| Crystal | Symmetry | Theory | Result |
|---|---|---|---|
| half-Heusler ThPtSn | - | HSE06 with spin-orbit coupling | excess of the least direct gap over the band gap by HSE06 with spin-orbit coupling 0.18 eV; narrowing of HSE06's band gap by spin-orbit coupling 0.11 eV |
| Sr2AuBi | Fm-3m, no. 225 | HSE06 with spin-orbit coupling | excess of the least direct gap over the band gap by HSE06 with spin-orbit coupling 0.00 eV; narrowing of HSE06's band gap by spin-orbit coupling 0.26 eV |
| Cs3Ag3As2 | R-3m, no. 166 | HSE06 with spin-orbit coupling | excess of the least direct gap over the band gap by HSE06 with spin-orbit coupling 0.17 eV; narrowing of HSE06's band gap by spin-orbit coupling 0.01 eV |
| Ti3Pt4Sb4 | I-42m, no. 121 | HSE06 with spin-orbit coupling | excess of the least direct gap over the band gap by HSE06 with spin-orbit coupling 0.23 eV; narrowing of HSE06's band gap by spin-orbit coupling 0.05 eV |
| RbSnSb | P63mc, no. 186 | HSE06 with spin-orbit coupling | excess of the least direct gap over the band gap by HSE06 with spin-orbit coupling 0.06 eV; narrowing of HSE06's band gap by spin-orbit coupling 0.15 eV |
| PbGeI3 | P-3m1, no. 164 | HSE06 with spin-orbit coupling | excess of the least direct gap over the band gap by HSE06 with spin-orbit coupling 0.13 eV; narrowing of HSE06's band gap by spin-orbit coupling -0.31 eV; band gap by HSE06 without spin-orbit coupling 0.00 eV |
| Bi2O3 | Ama2 | HSE06 with spin-orbit coupling | excess of the least direct gap over the band gap by HSE06 with spin-orbit coupling 0.03 eV; narrowing of HSE06's band gap by spin-orbit coupling 0.16 eV |
| Sr3BiN | P63/mmc, no. 194 | HSE06 with spin-orbit coupling | excess of the least direct gap over the band gap by HSE06 with spin-orbit coupling 0.00 eV; narrowing of HSE06's band gap by spin-orbit coupling 0.33 eV |
| Rb6Hg3PbSn2 | Cmcm | HSE06 with spin-orbit coupling | excess of the least direct gap over the band gap by HSE06 with spin-orbit coupling 0.06 eV; narrowing of HSE06's band gap by spin-orbit coupling -0.40 eV; band gap by HSE06 without spin-orbit coupling 0.00 eV |
| KPbP | P63mc | HSE06 with spin-orbit coupling | excess of the least direct gap over the band gap by HSE06 with spin-orbit coupling 0.06 eV; narrowing of HSE06's band gap by spin-orbit coupling 0.15 eV |
| LiTl2CuSiTe4 | Ima2 | HSE06 with spin-orbit coupling | excess of the least direct gap over the band gap by HSE06 with spin-orbit coupling 0.36 eV; narrowing of HSE06's band gap by spin-orbit coupling 0.17 eV |
| K2HgSn | P63/mmc, no. 194 | HSE06 with spin-orbit coupling | excess of the least direct gap over the band gap by HSE06 with spin-orbit coupling 0.12 eV; narrowing of HSE06's band gap by spin-orbit coupling -0.39 eV |
| PdSiS3 | C2/m, no. 12 | HSE06 with spin-orbit coupling | excess of the least direct gap over the band gap by HSE06 with spin-orbit coupling 0.29 eV; narrowing of HSE06's band gap by spin-orbit coupling 0.00 eV |
| LiSbS2 | P-3m1, no. 164 | HSE06 with spin-orbit coupling | excess of the least direct gap over the band gap by HSE06 with spin-orbit coupling 0.10 eV; narrowing of HSE06's band gap by spin-orbit coupling 0.09 eV |
| CuInSnGeAs4 | I-4 | HSE06 with spin-orbit coupling | excess of the least direct gap over the band gap by HSE06 with spin-orbit coupling 0.00 eV; narrowing of HSE06's band gap by spin-orbit coupling 0.10 eV |
| LiBiS2 | Pnma, no. 62 | HSE06 with spin-orbit coupling | excess of the least direct gap over the band gap by HSE06 with spin-orbit coupling 0.14 eV; narrowing of HSE06's band gap by spin-orbit coupling 0.38 eV |